β-trisilicon tetranitride, substitutional hafnium on the silicon site, net spin 0 μB at charge 0 and 1 μB at charge -1 / HISS (remark: such values missed their lab check) / Franck–Condon relaxation energy in charge state 0 after a vertical transition from charge state -1 1.15 eV / S (q = 0, from the q = -1 geometry) 27 / effective vibrational energy ħΩ of the charge 0 state along the 0/-1 configuration coordinate 36 meV / Franck–Condon relaxation energy in charge state -1 after a vertical transition from charge state 0 0.90 eV / S (q = -1, from the q = 0 geometry) 22 / effective vibrational energy ħΩ of the charge -1 state along the 0/-1 configuration coordinate 34 meV
layered hexagonal (held flat) Al0.83Sc0.17N with Ga on 33.3% of the cation sites, stress-free, one quasi-random Al24Ga16Sc8N48 cell / r2SCAN+rVV10 / CN_eff(N) 4.4 / mean bond length of nitrogen atoms 1.989 Å
WO3 (P21/c), Mo on W's site, in the growth that favours it most, with chemical potentials relative to the elements of -4.98 eV for Mo and -5.96 eV for W / r2SCAN with HSE06 band edges (remark: not converged with the cell's size; a lower state may be missing; not checked against measurements) / E_f(q = -2, EF = E_VBM) 5.81 eV
Al (aluminium), vacancy-mediated zinc diffusion on the aluminum sublattice, path: the lowest for long-range travel / r2SCAN / diffusion barrier 0.72 eV
yuanjiangite (AuSn), (0001) top surface, current along [11-20], single crystal with fully diffuse surfaces / r2SCAN + a Boltzmann size-effect model (remark: not checked against measurements; its bulk resistivity comes from a calculation that missed its lab check) / resistivity of a 5 nm wide square wire at 295 K 33.7 micro-ohm cm / resistivity of a 10 nm wide square wire at 295 K 22.0 micro-ohm cm / resistivity of a 20 nm wide square wire at 295 K 16.2 micro-ohm cm
SrNi3Ge2 (P6_3/mmc, hexagonal), r2SCAN structure / LAK + Boltzmann transport with a constant mean free path (remark: not checked against measurements) / Δρ⊥/ρ0 (orbital, averaged over three axes, Bλ = 100 T·nm) 2.0 % / Δρ⊥/ρ0 (orbital, averaged over three axes, Bλ = 1000 T·nm) 44 % / longitudinal orbital magnetoresistance Δρ/ρ at Bℓ = 100 T nm, averaged over three axes 1.1 % / longitudinal orbital magnetoresistance Δρ/ρ at Bℓ = 1000 T nm, averaged over three axes 9.7 %
CH4 on clean Ru(0001), coverage 0.99 per nm², intact / r2SCAN+rVV10 / total Bader charge summed over the adsorbate atoms, net of nuclear charge -0.01 e / adsorbate-induced work function change -0.31 eV
amorphous Al2O3 with 7.2 OH per nm², carrying the product of O-H* + WCl5 → O-WCl4* + HCl, reaction WCl4* + H2 → WHCl3* + HCl, 1.11 nm² cell, gas at 10 Pa / transition-state theory on r2SCAN+rVV10 (remark: not checked against measurements; one patch of a glass that a learned potential made; the precursor's own reaction is doubtful; the slab has a lower form) / Arrhenius activation energy Ea with the adsorbed state as initial state, T = 250 °C 0.99 eV / log10 of the frequency factor for reaction of the adsorbed molecule in s⁻¹ at 250 °C 11.7 / log10[k(250 °C)/s⁻¹] for the adsorbed precursor state reacting 2.2 / log10 of the back-reaction rate constant in s⁻¹ at 250 °C 8.0 / Arrhenius activation energy for desorption of the gaseous product at 250 °C 0.42 eV / base-10 logarithm of the Arrhenius A factor for release of the gaseous product from the surface, in s⁻¹, at 250 °C 15.2
reaction SiBr* + H* → HBr* + Si* on Si/Ti-terminated C54-TiSi2(131) (axes a < b < c) / rev-vdW-DF2 (remark: this method missed its lab check; a lower minimum lies just before the saddle; the saddle is mainly another motion than the bond's breaking; the top lies below the separated reactants or products) / activation energy relative to the separately adsorbed reactants 0.34 eV
elementary step CoCl2* → CoCl* + Cl* at the Al/Co-terminated (110) surface of CoAl / harmonic transition-state theory on RPBE//rev-vdW-DF2 (remark: the program warned about an electronic state; it probably has a faster way to split; no saddle was found on the path) / log10 of the reverse rate constant in s⁻¹ at 300 °C, per site at unit coverages 5.6
elementary step H2O* + I* → HI* + OH* on Al/Ni-terminated NiAl(110) / RPBE//rev-vdW-DF2 / activation energy relative to the separately adsorbed reactants 1.22 eV
the gas-phase dissociation GeFCl → GeF + Cl / ωB97M-V//ωB97X-D3(BJ) (remark: not checked against measurements) / ΔE_diss(0 K) 4.23 eV
BN (boron nitride) (F-43m, cubic), in tension along [110], other stresses relaxed / PBEsol / Cauchy stress at 1% tensile strain 8.68 GPa / Cauchy stress at 2.5% tensile strain 20.8 GPa / Cauchy stress at 5% tensile strain 38.4 GPa / Cauchy stress at 7.5% tensile strain 52.9 GPa / Cauchy stress at 10% tensile strain 64.7 GPa / Cauchy stress at 12.5% tensile strain 74.0 GPa
a shorted capacitor of tetragonal (P4mm) PbZr0.5Ti0.5O3 (001) between SrO-ended SrNbO3(001) electrodes, 17 cation planes thick, ending in (Zr,Ti)O2, ordered alloy, cubic perovskite SrNbO3 strained to fit the film, abrupt single-domain model, at the interface that the polarization points away from / r2SCAN+rVV10 (remark: not checked against measurements) / d(outermost film cations–first electrode plane) 2.15 Å / rumpling of the electrode's first atomic plane 0.45 Å / areal Bader charge density of the nearer half of the electrode 3.35 e/nm² / average net charge on the film's outermost oxygen atoms from Bader analysis -1.34 e / largest outward offset of the film's O from its terminal cation layer 0.37 Å
gas-phase reaction AgCl(thf) → AgCl + THF, thf: tetrahydrofuran / a collision-limit estimate on CCSD(T)//PBE0-D3(BJ) (remark: not checked against measurements) / common logarithm of an upper bound on the high-pressure-limit rate constant in s⁻¹ at 200 °C 6.1 / common logarithm of an upper bound on the high-pressure-limit rate constant in s⁻¹ at 300 °C 8.0 / common logarithm of an upper bound on the high-pressure-limit rate constant in s⁻¹ at 400 °C 9.4
HF adsorbed on bare amorphous InGaZnO4, coverage 0.86 per nm², intact / r2SCAN+rVV10 (remark: one small patch, and a learned potential made the glass; at best metastable, as a reacted form is lower in r2SCAN+rVV10) / length of the shortest adsorbate-to-surface F-Zn bond 2.32 Å / closest H···O hydrogen-bonding contact, adsorbate F-H as donor 1.31 Å / maximum adsorption-induced F–H bond length change 0.147 Å